First-principles data

| Crystal | Space group | System | Functional | Remark | Result |
|---|---|---|---|---|---|
| MoW₈ | I4/mmm | - | PBEsol | - | formation enthalpy 0.00 eV atom⁻¹ |
| Mg2AuAg | Fm-3m | (110) surface, 9.2 Å film | r²SCAN+D3(BJ)-ATM+SOC | - | average DOS within approximately ±0.2 eV of the Fermi level 0.333 states/eV per atom |
| trirutile-type NiO₆Ta₂ | - | Sn_Ta center, on 1 of 8 sublattice sites | HSE06 | doubtful: the moment doesn't fit the electron count, so bands are partly filled on this k-mesh | calculated largest eigenvalue gap in the neighborhood of the Fermi level 1.330 eV; calculated gap between the highest occupied and lowest unoccupied levels 0.000 eV; net spin magnetic moment per cell 6 μB; maximum atom-resolved spin moment 1.736 μB |
| CSSc₂ | P6₃/mmc | - | PBEsol | - | average DOS within approximately ±0.4 eV of the Fermi level 0.103 states/eV per atom |
| HfS | I4₁md | (110) surface plane, slab thickness = 8.3 Å | HSE06 | - | EA 2.64 eV |
| MoO₆Ta₂ | P4₂/mnm | (001) surface plane, slab thickness = 17.0 Å | HSE06 | doubtful: the cell isn't fully relaxed | calculated band gap 0.00 eV |
| IrO₄Sr | C2/c | (001) surface plane, slab thickness = 7.6 Å | r2SCAN | - | mean NN distance 1.946 Å; geometric slab thickness excluding atomic radii 7.360 Å; shortest interatomic distance 1.757 Å |
| rock-salt SnSe | Fm-3m | Rh substituting for Sn, 1 in 27 | r2SCAN | - | a 5.978 Å; average distance from the dopant site to its 6 nearest neighbors 2.770 Å; relative change in volume per atom -1.264 % |